First-principles data

At the optB88-vdW level, SrCaInN in Cmcm, no. 63 (remark: doubtful: it includes the strain energy of another functional's geometry) shows a formation energy from the elements of -0.81 eV atom⁻¹.
At the SevenNet-0 (machine-learned potential) level, an isolated sheet of BiOBr shows a formation energy from the elements of -1.23 eV atom⁻¹.
At the HSE06 level, BaSrLa2CoTe2O12 in R3, no. 146 shows a formation energy from the elements of -2.31 eV atom⁻¹.
According to RPA@r2SCAN, ZrNbGa4 in P6/mmm, no. 191 has a formation energy from the elements of -0.30 eV atom⁻¹.